Formula & Symmetry & System & Method & Remark & Mean change in bond length on relaxing from the ideal cut [%] & Largest distance between nuclei across the wire [Å] \\
\hline
Os$_2$Al$_3$ & I4/mmm, no. 139 & suspended 0.47 nm diameter [100]-oriented nanowire, 4-atom Al$_2$Os$_2$ repeat unit & r2SCAN meta-GGA & the relaxation wasn't fully converged; magnetic here, unlike the bulk, perhaps spuriously & -3.1 & 3.0 \\
OsAl & Pm-3m & free-standing 0.8 nm diameter [110] nanowire, 16 atoms per repeat, as Al8Os8 & r2SCAN meta-GGA & partly reconstructed from the ideal cut; magnetic here, unlike the bulk, perhaps spuriously & 0.2 & 7.9 \\
titanium disilicide & Fddd, no. 70 & suspended 2.03 nm diameter [100]-oriented nanowire, axes chosen so that a < b < c, 111-atom Ti$_{37}$Si$_{74}$ repeat unit & r2SCAN meta-GGA & - & -0.6 & 20.1 \\
tantalum(IV) carbide & Fm$\bar{3}$m, no. 225 & suspended 0.79 nm diameter [110]-oriented nanowire, 14-atom Ta$_7$C$_7$ repeat unit & r2SCAN meta-GGA & magnetic here, unlike the bulk, perhaps spuriously & -3.0 & 7.2 \\
rhenium & P6$_3$/mmc, no. 194 & suspended 1.05 nm diameter [10$\bar{1}$0]-oriented nanowire, 28 atoms in one repeat length & r2SCAN meta-GGA & magnetic here, unlike the bulk, perhaps spuriously & -2.2 & 9.5 \\